First-principles data

| compound | space group | system | functional | result | measured |
|---|---|---|---|---|---|
| Te2MoO9 | P4/mmm, No. 123 | - | DFT (PBE) | density 4.942 g/cm³; mean distance to the nearest neighbour 1.903 Å; lattice constant a 3.814 Å; lattice constant c 11.44 Å; mean distance from the Te site to its 6 nearest neighbours 1.909 Å | - |
| zinc-blende ZnS | F-43m, No. 216 | -0.8% uniaxial deformation along [110] | DFT (PBE) | density 4.008 g/cm³; mean distance to the nearest neighbour 2.356 Å; shortest distance from Zn to its first shell of neighbours 2.356 Å; longest distance from Zn to its first shell of neighbours 2.360 Å; mean transverse strain 0.232 % | unstrained ZnS (β, F-43m): density = 4.09 g/cm³ (300 K) |
| Sn6CSi3 | Cm | - | r2SCAN meta-GGA | density 5.226 g/cm³; mean distance to the nearest neighbour 2.444 Å; lattice constant a 22.05 Å; lattice constant b 4.083 Å; lattice constant c 5.917 Å; β of the conventional cell 105.3 ° | - |
| ordered In0.5Ga0.5Sb | P3m1, No. 156 | - | DFT (PBEsol) | density 5.621 g/cm³; mean distance to the nearest neighbour 2.714 Å; lattice constant a 4.460 Å; lattice constant c 14.68 Å; mean distance from the Sb site to its 4 nearest neighbours 2.740 Å | - |